DFT results

interstitial H near the interface of SiO2 on Si0.75Ge0.25(001) strained to Si, 5.4 Å into the amorphous SiO2 from interface 1, bonded to 1 O at charge +1, bonded to 1 Si at charge -1 by DFT-HSE06 (remark: one site in one model; its depth differs with its charge; this method missed its lab check) → U_eff = E(q+1) + E(q−1) − 2E(q) at q = 0 -0.61 eV
carbon (C) [Fd-3m], Zr replacing C at the coherent twin interface with (111) twin plane, q = 0 by DFT-r2SCAN → Bader charge of Zr at the site nearest the fault plane 1.83 e, d<sub>min</sub>(Zr–X) at the site nearest the fault plane, X = any neighboring atom 1.896 Å, Bader charge on Zr in the bulk-like region far from the fault 1.80 e, shortest interatomic distance to Zr at a site far from the fault 1.886 Å, relaxation volume far from the fault 16.3 Å3
gaseous Cu(CO)3⁺, singlet, cation of: tricarbonylcopper by ωB97X-D3(BJ) → net Hirshfeld charge on the Cu atom 0.52 e, q<sub>Hirshfeld</sub> per CO ligand 0.16 e
Al<sub>2</sub>O<sub>3</sub> film on a cation-terminated (001) In<sub>0.5</sub>Ga<sub>0.5</sub>As substrate, Al atom (bonded to 4 O at 1.73 to 1.96 Å; 2.2 Å from the defect's centre; 1.7 Å into the amorphous Al2O3 from the interface) at an O vacancy (charge +2; 3.3 Å into the amorphous Al2O3 from the interface) in a stack by PBEsol ΔSCF on HSE06 geometries (remark: atoms' shifts narrowly missed their lab check; one small model of the interface; the alloy is an ordered stand-in; the frozen core made Al's shifts 12% off in test molecules) → ΔBE(Al 2p) vs. the interior mean of defect-free amorphous Al<sub>2</sub>O<sub>3</sub> 1.09 eV, initial-state component of the Al 2p binding-energy shift, referenced to the average peak position inside the pristine a-Al<sub>2</sub>O<sub>3</sub> 1.43 eV, core-hole relaxation contribution to the Al 2p chemical shift vs. the defect-free a-Al<sub>2</sub>O<sub>3</sub> interior average -0.34 eV
reaction Ir(EtCp)(CO)2* + O* → Ir(EtCp)(CO)* + CO2* on Ir(111) by harmonic transition-state theory on rev-vdW-DF2 (remark: this method missed its lab check on barriers; only an estimate, as no saddle converged) → common logarithm of the rate constant of the forward reaction in s⁻¹ per site, at 200 °C and unit coverages 6.6, common logarithm of the rate constant of the forward reaction in s⁻¹ per site, at 300 °C and unit coverages 7.9, common logarithm of the rate constant of the forward reaction in s⁻¹ per site, at 400 °C and unit coverages 8.9, common logarithm of the rate constant of the back reaction in s⁻¹ per site, at 300 °C and unit coverages 7.6
InGaZnO<sub>4</sub> quenched into the amorphous state at 270 K ps⁻¹, In atom (neighbours O at 2.09, 2.12, 2.12, 2.22, 2.22 and 2.34 Å; nearest metal Ga at 3.13 Å; 4.75 Å from the defect) at an O vacancy (charge +1; the missing O was bonded to 1 In, 1 Ga and 1 Zn; nearest metals Zn at 1.7 Å, Ga at 2.1 Å, In at 2.5 Å, Ga at 3.2 Å and Ga at 3.5 Å) by DFT-r2SCAN (remark: a learned potential made the glass; this form is never the stable one in HSE06) → s-projected atomic spin population (PAW sphere) 0.002 electrons, p contribution to the atom's net spin in its projector augmented-wave (PAW) sphere 0.002 electrons, d-projected spin population within the atomic PAW sphere 0.001 electrons
aqueous cleavage of the Al-N bond of [Al(OH)3-NH2]⁻ (a cluster model of AlN in an alkali) by H2O2 (keeping its O-O bond), explicit solvation by 3 further H2O, 1 mol dm⁻³ etchant, mechanism in which the metal first coordinates the new ligand by B3LYP-D4/C-PCM (remark: this method missed its lab check; the metal has fewer neighbors than in many solids, so may react far more easily than its film; the metal may hold too few waters; ωB97M-V's barriers on metals are below measured ones) → rise in G at 25 °C evaluated between the same two points as the ωB97M-V barrier 31.6 kJ mol⁻¹
Ge(100)-(2×1) with OH-Ge-Ge-H dimers, all oriented the same way along the row, reaction O-H* + BCl3 → O-BCl2* + HCl (first ligand exchange), 1.28 nm² supercell by r2SCAN+rVV10 → d(B-O) of the new bond, product 1.32 Å
amorphous SiO<sub>2</sub> with 4.1 OH/nm², HfCl4 adsorbed on a full inhibitor layer of pivalic acid (bound by tBuCOOH + OH* → C5H9O2* + H2O; 2.8 per nm²), less one molecule per cell,, supercell area 1.45 nm², p<sub>gas</sub> = 10 Pa by transition-state theory on r2SCAN+rVV10 (remark: not checked against measurements; one patch of a glass that a learned potential made; the slab has a lower form; with estimated vibrations) → log10 of the equilibrium fractional coverage of the molecular (non-dissociated) precursor state at 250 °C, ignoring its reactions -1.9
reaction [Hf(HO<sub>2</sub>)(OH)<sub>3</sub>(H<sub>2</sub>O)<sub>2</sub>] + H<sub>2</sub>O<sub>2</sub> ⇌ [Hf(HO<sub>2</sub>)<sub>2</sub>(OH)<sub>2</sub>(H<sub>2</sub>O)<sub>2</sub>] + H<sub>2</sub>O in aqueous solution, ligand, in any protonation state: peroxide by ωB97M-V/SMD//B3LYP-D4 with no outer waters (remark: not checked against measurements, and ωB97M-V/SMD's mean absolute error on binding constants is 8.1 log units) → log K<sub>eq</sub> at 25 °C -1.0, Δ<sub>r</sub>G° at 25 °C 5.5 kJ mol⁻¹
the gas-phase reaction Co(SiH3)(CO)4 → Co(CO)4 + SiH3 by r2SCAN-D4//PBE0-D3(BJ) (remark: not checked against measurements) → bond dissociation enthalpy, ΔH_298 242.7 kJ mol⁻¹
4H-SiC [P63mc], Cr on Si's site, on the quasi-cubic site of Si, net spin 2 μB at charge 0 and 3 μB at charge -1 by DFT-HSE06 (remark: from an extrapolated curve; such barriers missed their lab check, and real ones can be far lower) → classical e⁻ capture barrier (CCD curve crossing, q<sub>initial</sub> = 0) 0.10 eV
fluorine-passivated wurtzite ZnO(10-10) with 11.9 fluorine atoms per nm², ligand transfer F* + Si(CH3)3(NMe2) → NMe2* + SiF(CH3)3, which hands NMe2 to a top Zn atom (originally bonded to 4 F and 1 O), 1.34 nm² supercell by r2SCAN+rVV10 (remark: the surface is metastable, as it has a lower form) → N-Zn separation at the saddle point (bond formed in the reaction) 1.93 Å, Si-F separation at the saddle point (bond formed in the reaction) 1.75 Å, silicon-nitrogen distance in the transition-state geometry, for the bond that breaks 2.26 Å, F-Zn distance at the transition state, a bond that the reaction breaks, shorter of two 1.99 Å, r‡(F-Zn), longer of two cleaved bonds 2.61 Å, ω<sub>imag</sub> at the TS, lower bound on its absolute value 39 cm-1
surface reaction MoOI<sub>2</sub>_ads → MoOI_ads + I_ads on single-crystal Mo(110) by RPBE//rev-vdW-DF2 (remark: this method puts whole depositions too far uphill) → reaction energy with each species adsorbed separately -0.55 eV
gaseous NbH, name: niobium monohydride by ωB97M-V//ωB97X-D3(BJ) (remark: a ground state's spin is unsure) → energy change of the anion on relaxation from the neutral geometry 0.00 eV
isolated slab with 6 metal-atom layers built from bulk P21/c HfO<sub>2</sub> in the (-111) orientation, bare, doped with 1 Y for Hf and 1 interstitial H per 44 Å² cell, dopants in the middle layers by r2SCAN+rVV10 (remark: not checked against measurements; the k-mesh can miss a band edge) → E<sub>vac</sub> − E<sub>VBM</sub> at the surface with the higher E<sub>vac</sub> 6.84 eV, ionization energy of the surface with the lower vacuum level 6.70 eV, electron affinity χ on the side with the higher vacuum level 2.66 eV, electron affinity χ at the face with the lower vacuum level 2.52 eV, calculated bandgap (counting any surface states) 4.2 eV
bare Cu(111), reaction Ru(tmm)(CO)3 → Ru(tmm)(CO)2* + CO* (Ru(tmm)(CO)3 = tricarbonyl(trimethylenemethane)ruthenium) at a full inhibitor layer of methanethiol (bound by MeSH → CH3S* + ½ H2; 6.1 per nm²), less one molecule per cell,, 1.48 nm² cell by r2SCAN+rVV10 (remark: a spectator ligand has slipped on or left its metal; an unconfirmed saddle; the inhibitors move aside, over an unknown barrier) → reacting Ru···C separation at the transition state 2.41 Å, reacting C···Cu separation at the transition state 1.95 Å
gas-phase dissociative electron attachment e⁻ + AlMe3(NCMe) → AlMe2(NCMe)⁻ + CH3, NCMe: acetonitrile by PBE0-D3(BJ)//ωB97X-D3(BJ) (remark: not checked against measurements) → thermochemical onset at 0 K 2.56 eV
dissociative ionization of gaseous CF<sub>2</sub>ClI into CF<sub>2</sub>Cl + I⁺ + 2 e⁻ by electron impact by PBE0-D3(BJ)//ωB97X-D3(BJ) → thermochemical onset at 0 K 12.36 eV
amorphous In-Ga-Zn oxide (In:Ga:Zn = 1:1:4), O atom (bonded to 2 In and 1 Zn; 3.16 Å from the defect) at an O vacancy (charge 0; the missing O was bonded to 4 Zn; nearest metals Zn at 1.7 Å, Zn at 1.8 Å, Zn at 2.0 Å, Zn at 2.1 Å and Zn at 2.8 Å) by DFT-r2SCAN (remark: such values missed their lab check; a learned potential made the glass) → ¹⁷O QCC (C_Q) 3.43 MHz, asymmetry parameter of the nuclear quadrupole interaction 0.35
O_N at the 180° domain wall parallel to (21-30) in hexagonal wurtzite AlN, IDB* wall with kinks 2½ cells apart that move as it steps, under +4% biaxial strain transverse to the polar axis, one defect of charge +1 per 83 Å² of wall by PBEsol on r2SCAN+rVV10 geometries (remark: not checked against measurements; uncorrected for its images' field, which can attract the wall) → domain-wall step barrier through the defect, easier direction 0.446 eV, energy barrier for the DW to step through the point defect, hard direction of motion 0.446 eV, highest overall energy barrier for domain-wall motion past the defect in the easier direction 0.678 eV, E<sub>a</sub> for domain-wall motion past the defect (overall, hard direction) 0.714 eV
amorphous In-Ga-Zn oxide (In:Ga:Zn = 1:1:2), Ga atom (bonded to 4 O at 1.83 to 1.90 Å) (the lower in coupling of 2 such), defect-free, quenched sample 5 by DFT-r2SCAN (remark: such values missed their lab check; a learned potential made the glass) → gallium-71 quadrupolar coupling C_Q -13.6 MHz, asymmetry parameter of the nuclear quadrupole interaction 0.67
Nb_3 cluster on 1L-WSe<sub>2</sub>, best structure from the search, no reaction with the substrate by rev-vdW-DF2 (remark: the same calculation in r2SCAN+rVV10 missed its lab check; a cluster changed between flat and heaped in this method) → binding energy per atom relative to isolated adatoms (positive = bound) 2.11 eV, adatom detachment energy (one atom, final state an isolated adatom) 3.59 eV, per-atom energy with the bulk metal as zero 3.24 eV
beta-Ga2O3 [C2/m], As on O's site, on the O site with 4 Ga neighbours at a mean 2.01 Å, net spin 1 μB at charge +4 and 0 μB at charge +3 by DFT-HSE06 (remark: it has rearranged away from the named sites; one charge is never the lowest (negative U); an unsure charge correction; one vibration describes it poorly; the host also self-traps holes; such barriers missed their lab check, and real ones can be far lower) → ΔE<sub>b</sub> for hole capture, q = +3 (classical, from potential energy curves along the configuration coordinate) 0.01 eV, ΔE<sub>b</sub> for h⁺ capture (Marcus), initial charge state +3 0.01 eV